Computed values

At the r2SCAN+rVV10 level, HfCp(NMe2)3 adsorbed on Si(100)-(2×1), with one Cl on each dimer atom (coverage 0.85 per nm², intact) (remark: not checked against measurements; the gap nearly closes, so it's sensitive to the cell and method) shows an adsorption energy (negative if bound) of -0.62 eV.
At the DD-PBE0 level, one F atom replacing one O atom in a-InGaZnO4 cooled at a rate of 270 K ps⁻¹ (at an O site originally bonded to Ga at 1.82 Å, In at 2.14 Å, In at 2.32 Å, Fermi level at the conduction band minimum, against ½F2 and ½O2) (remark: a learned potential made the glass; not checked against measurements; one site in one model) shows a formation energy (charge +1) of -0.53 eV and a formation energy (charge -1) of 0.14 eV.
At the r2SCAN+rVV10 level, the reaction O-H* + HfCp2Cl2 → O-Hf(C5H5)Cl2* + CpH (with further changes of bonds; HfCp2Cl2 = dichlorobis(cyclopentadienyl)hafnium) on amorphous TiO2 film surface with an areal OH density of 4.1/nm² (1.46 nm² cell) (remark: this method missed its lab check on barriers; one patch of a glass that a learned potential made) shows an activation barrier (from the adsorbed state) of 0.74 eV and a transition-state energy (relative to the separated reactants) of -0.67 eV.
At the HSE06 + Boltzmann transport with a constant mean free path level, padmaite (BiPdSe) (r2SCAN structure) (remark: not checked against measurements) shows a transverse orbital magnetoresistance Δρ/ρ (averaged over three axes, with field times mean free path at 100 T nm) of 1.8 %, a transverse orbital magnetoresistance Δρ/ρ (averaged over three axes, with field times mean free path at 1000 T nm) of 78 %, a longitudinal orbital magnetoresistance Δρ/ρ (averaged over three axes, with field times mean free path at 100 T nm) of 1.0 % and a longitudinal orbital magnetoresistance Δρ/ρ (averaged over three axes, with field times mean free path at 1000 T nm) of 23 %.
At the r2SCAN+rVV10 level, the reaction [CH3O3S]* + Ru(tmm)(CO)3 → [CH3O3S]Ru(tmm)(CO)2* + CO (Ru(tmm)(CO)3 = tricarbonyl(trimethylenemethane)ruthenium) at a full inhibitor layer of methanesulfonic acid (bound by MeSO3H → CH3SO3* + ½ H2; 5.7 per nm²) on bare Ru(0001) (1.57 nm² cell) (remark: an unconfirmed saddle) shows a reacting Ru-O distance at the transition state of 2.76 Å and a reacting Ru-C distance at the transition state of 2.61 Å.
At the HSE06 level, B on Ga's site next to B on Ga's site in wurtzite GaN (P63mc) (in its lowest form at each charge) (remark: not checked against measurements) shows a lowest principal value of the elastic dipole (positive if it expands the crystal) (charge +1, Fermi level at the valence band top) of -30.3 eV, a middle principal value of the elastic dipole (positive if it expands the crystal) (charge +1, Fermi level at the valence band top) of -26.8 eV and a highest principal value of the elastic dipole (positive if it expands the crystal) (charge +1, Fermi level at the valence band top) of -13.6 eV.
At the ωB97M-V//ωB97X-D3(BJ) level, the gas-phase ion-pair formation e⁻ + CoF(CO)3 → CoF(CO)2⁻ + CO⁺ + e⁻ (remark: not checked against measurements; a ground state's spin is unsure; spin-contaminated) shows a thermochemical threshold energy at 0 K of 13.60 eV.
At the r2SCAN+rVV10 level, the reaction Al-N + NH3 → Al-NH2 + H-N of one molecule with one Al-N bond in glassy AlN (at one 1.86 Å bond picked for a low transition state, with the attacked Al bonded to 4 N, and the leaving N to 4 Al at angles of 86°, 107° and 162° to the bond) (remark: not checked against measurements; a learned potential made the glass; other bonds change too; the search is unsure in glasses with a metal) shows an energy of the molecule beside the bond before it reacts (relative to the free gas and the empty glass) of -0.10 eV.
At the ωB97M-V/SMD//B3LYP-D4 level, transition state 2 of the aqueous Si(OH)3-NH2 + H2SO4 reaction (Si-N cleavage, silicon nitride cluster model) (3 further explicit waters, etchant at 1 mol/L, its parts already together, associative path; at this point: Si-N breaks and 2 H transfers) shows a Si-N Wiberg bond order (bond to the leaving group) of 0.08, an intrinsic atomic orbital charge on the central Si of 1.93 e and an intrinsic atomic orbital charge on the leaving N of -0.86 e.
According to r2SCAN ΔSCF on r2SCAN+rVV10 geometries, a C atom (bonded to 3 H and Si; one of 3 alike) of intact adsorbed SiMe3(NMe2) on Al2O3 (amorphous, 7.2 surface F per nm²) (coverage 0.90 per nm²) (remark: its lab check passed, but had no case like this; one small patch, and a learned potential made the glass; the surface is metastable, as it has a lower form; a bond of the surface opens) has a core-level C 1s binding energy (from the vacuum level of the adsorbate-free surface, calibrated to one measured line) of 290.67 eV.
According to PBE0-D3(BJ)//ωB97X-D3(BJ), the gas-phase dissociative ionization e⁻ + CH2FBr → CH2F⁺ + Br + 2 e⁻ has a thermochemical threshold energy at 0 K of 12.07 eV.
At the ωB97M-V/SMD//B3LYP-D4 level, the aqueous cleavage of the Ga-O bond of Ga(OH)2(H2O)-OSi(OH)3 (a cluster model of a silicate of Ga) by water (3 further explicit waters, in pure water, hydrolysis) (remark: this method missed its lab check; rough, as its top isn't a saddle; the metal has fewer neighbors than in many solids, so may react far more easily than its film; the metal may hold too few waters; ωB97M-V's barriers on metals are below measured ones; forms with a further bridge, which can be much lower, were left out) shows a Gibbs energy barrier at 25 °C (largest rise from the reactants or any minimum reached first) of 32.8 kJ/mol and a log10 of the Eyring rate per bond in s⁻¹ (25 °C, in pure water) of 7.0.
According to r2SCAN on r2SCAN+rVV10 geometries, a freestanding ZrO2 membrane with (001) faces and 6 cation layers, derived from the tetragonal P42/nmc polymorph (indexed on a 3.6 × 3.6 × 5.2 Å cell, with 1 HF taken up on each face per 26 Å² cell) (remark: not checked against measurements) has an energy of the crystal that it was cut from relative to the bulk monoclinic (P21/c) phase of 79.8 meV per cation.
At the RPBE//rev-vdW-DF2 level, the H-transfer step from adsorbed SiH2Cl2 to the W(110) surface, SiH2Cl2* → SiHCl2* + H* (remark: it probably has a faster way to split) shows an activation barrier from the adsorbed reactant of 0.05 eV and an energy of the transition state relative to the gas-phase reactant of -1.78 eV.
At the HSE06 on r2SCAN geometries level, an O atom (bonded to 2 In and 1 Zn at 1.95 to 2.14 Å) in amorphous indium gallium zinc oxide with an atomic ratio of In:Ga:Zn = 5:1:3 (defect-free, quenched sample 2) (remark: such values missed their lab check; a learned potential made the glass) shows a quadrupole coupling C_Q of ¹⁷O of 4.74 MHz.
At the ωB97M-V//PBE0-D3(BJ) level, the gas-phase reaction Al(MeCp)(CH3)2 → AlH(CH3)2 + cyclo[C(CH2)CHCHCHCH] (remark: this method missed its lab check) shows a reaction enthalpy at 298 K of 200.7 kJ/mol.
According to PBEsol on r2SCAN+rVV10 geometries, a freestanding Hf0.5Zr0.5O2 membrane with (110) faces and 6 cation layers, derived from the tetragonal P42/nmc polymorph (indexed on a 3.6 × 3.6 × 5.2 Å cell, Hf and Zr in alternate planes, with 2 HF taken up on each face per 26 Å² cell) (remark: not checked against measurements) has an energy of the crystal that it was cut from relative to the bulk monoclinic (P21/c) phase of 106.6 meV per cation.
According to r2SCAN + Boltzmann transport, P-3m1 Pt2Al3(01-12) roughened by a half-monolayer strip of its own atoms between two straight steps (steps about 17.9 Å apart, 151 Å² surface cell) (remark: this method missed its lab check on pure metals) has a diffuseness 1 - p of electron scattering (share of drift momentum lost, 0 if specular) of 0.572, an added resistivity times thickness per surface of a thick film (averaged over current directions) of 16.52 μΩ cm nm, an added resistivity times thickness per surface of a thick film (current along [2-1-10], parallel to the steps) of 3.02 μΩ cm nm and an added resistivity times thickness per surface of a thick film (current along [01-1-1], across the steps) of 29.95 μΩ cm nm.
At the optB88-vdW//r2SCAN+rVV10 level, the reaction AlH3(NMe3) → AlH3* + NMe3 (AlH3(NMe3) = trihydrido(trimethylamine)aluminium) on methylated amorphous SiO2 (a model of SiOCH), with 2.8 Si-CH3 and 1.4 OH per nm² (1.45 nm² cell) (remark: r2SCAN+rVV10 missed its lab check on barriers; one patch of a glass that a learned potential made; the saddle may be that of another motion; the slab may have a lower form) shows an activation barrier (from the adsorbed state) of 0.89 eV and a transition-state energy (relative to the separated reactants) of -0.06 eV.
At the r2SCAN on r2SCAN+rVV10 geometries level, the reaction B-N + H2O → B-OH + H-N of one molecule with one B-N bond in a-SiBCN containing 8 at.% H (Si28B24N54C8H10 cell) (lowest found in a search over such bonds) (remark: the same calculation in r2SCAN+rVV10 missed its lab check on reaction energies; the glass is a bond-switching model; this glass's gap and easiest reactions may be those of defects) shows a reaction energy (from the free gas and the empty glass, negative if favourable) of -2.10 eV.
According to PBEsol on HSE06 geometries, a Hf atom occupying a Si lattice site in β-N4Si3 (P63/m, no. 176) (charge -1, spin 1/2, about Cs symmetry) has a net spin on all the Hf atoms of 0.34 electrons, a net spin on all the N atoms of 0.32 electrons and a net spin on all the Si atoms of 0.34 electrons.
At the RPBE level, the asymmetric 55.9° tilt grain boundary about [110], (-1 1 11)/(-7 7 5) in CsCl-type RuAl (remark: not checked against measurements) shows a grain boundary energy of 1.51 J/m².
At the r2SCAN level, substitutional Si in Rh (Fm-3m, no. 225) shows a relaxation volume (216-site supercell) of -1.9 Å³, a distance from the defect atom to the nearest Rh atom of 2.66 Å and a Bader charge of the Si defect atom of 0.66 e.
According to B2GP-PLYP-D3(BJ)//ωB97X-D3(BJ), the gas-phase dissociative ionization e⁻ + CF3COF → CF2CFO + F⁺ + 2 e⁻ (parent molecule: trifluoroacetyl fluoride) (remark: this method's mean absolute error is over its lab check's limit) has a thermochemical threshold energy at 0 K of 22.25 eV.